HSE06 run on TiSiC2 (space group P3m1), -3% uniaxial strain along [0001] finished: calculated bandgap energy = 1.77 eV
HSE06 run on tetragonal RhNi3 (space group I4/mmm, no. 139), cell parameters taken from CoNi3 finished: calculated bandgap energy = 0.00 eV
MS-PBEl run on tetragonal Rb2SeO2F4 (space group I4/mmm, no. 139) finished: heat of formation = -1.78 eV/atom
PBEsol run on cubic MgHfCu4 (space group F-43m, no. 216) finished: lowest zone-center optical phonon frequency (negative if imaginary) = 112.8 cm^-1
HSE06 run on orthorhombic MoP2 (space group Cmc21, no. 36), -1.5% uniaxial strain parallel to [100] finished: mean density of states in a window of roughly ±0.2 eV centred on E_F = 0.104 states/eV per atom
r²SCAN run on rhombohedral CuGeAsTe (space group R3m, no. 160) finished: mean density of states in a window of roughly ±0.2 eV centred on E_F = 0.265 states/eV per atom, Fermi-surface average of v_F = 4.381 10⁵ m/s
MACE-MPA-0 (machine-learned potential) run on orthorhombic Li3Sc3Ag3Al2Ga (space group Imm2, no. 44) finished: bulk modulus B = 70 GPa
r²SCAN run on MgCd2O3 (space group P-3m1), +0.75% biaxial strain in the (0001) plane finished: elastic strain energy = 0.942 meV/atom, avg. in-plane stress (+ = tension) = 1.878 GPa
HSE06 run on monoclinic InGa2AlP2As2 (space group Cm, no. 8) finished: calculated bandgap energy = 1.70 eV
HSE06 run on C15 Cr2Zr (space group Fd-3m, no. 227) finished: calculated bandgap energy = 0.00 eV
HSEsol run on MnAu2Ga (space group Fm-3m) finished: bulk modulus B = 123 GPa
PET-OMat-S (machine-learned potential) run on monoclinic CaMg3H4N4 (space group P2, no. 3) finished: mean atomic volume = 10.8 Å³ per atom